Formula; Space group; Case; Theory; Remark; Result
tetragonal Li2PbGeTe4; No. 121; -; DFT (PBEsol); -; E_f -0.44 eV/atom
tetragonal Ti6Ru3ZnAl2; No. 139; -; r2SCAN meta-GGA; -; incompressibility 170 GPa
Cs2Rb6K6Si4Te3F24; I-4m2; -; r2SCAN meta-GGA; -; calculated bandgap 2.69 eV
monoclinic WPO5F; No. 14; -; HSE06+D3; -; magnetic moment per atom 0.00 Bohr magnetons per atom
orthorhombic Co2SeS3; No. 19; -; r2SCAN meta-GGA; -; "maximum local magnetic moment 1.11 μB; saturation magnetisation μ_0M_s 0.26 T; magnitude of the spin polarisation of the Fermi-level density of states 100 %; energetic preference for ferromagnetism over the lowest-lying alternative ordering 28 meV per magnetic atom"
orthorhombic Sc7Pd39BeSn8Si; No. 44; (011) surface; DFT (PBEsol); -; γ_surf 1.50 J/m2
RaCl2; Pnma; -; r2SCAN+rVV10; -; magnetic moment per atom 0.00 Bohr magnetons per atom
LuTa3O9; P21/m; -; HSE06 hybrid DFT; -; calculated direct band gap 5.11 eV
hexagonal Cu3Ta7O19; No. 176; neutral O vacancy (V_O), O-rich; r2SCAN meta-GGA; -; defect formation energy 4.60 eV
orthorhombic RaSmCdPSe2; No. 62; -; DD-r2SCANH; 4f levels left out; calculated bandgap 1.94 eV
orthorhombic ZnAu2O4; No. 70; -; r2SCAN meta-GGA; -; volume 13.7 Å³ per atom
trigonal Zr11C10O2; No. 164; -; DFT (PBEsol); -; magnetic moment per atom 0.00 Bohr magnetons per atom
Er5Pd2Cu2; I4/mmm; interstitial H; r2SCAN meta-GGA; in a cell of 18 atoms; "E_bind (single H interstitial) 1.18 eV; relaxation volume Ω_rel of an interstitial hydrogen atom 2.1 Å3"
rhombohedral Sr3MgCdSb2Te2; No. 160; neutral Te vacancy (V_Te); r2SCAN+rVV10; -; change in net spin moment caused by a single vacancy 0.00 μB
tetragonal Zr3Pt2CuIn2Sb; No. 119; temperature: 300, doping: 20; r2SCAN meta-GGA; -; "n-type Fermi surface complexity factor Nv*K* at 10²⁰ cm⁻³ and 300 K 1.6; n-type power factor anisotropy at 300 K (best-axis peak over worst-axis value at the same doping) 10.7; Nv*K* for holes (p = 10²⁰ cm⁻³, T = 300 K) 1.8; thermoelectric power factor (PF) anisotropy ratio, best/worst axis, with hole doping optimised for the best axis (T = 300 K) 1.9"
monoclinic Sc10RuSn5N; No. 8; -; r2SCAN meta-GGA; -; volume 21.1 Å³ per atom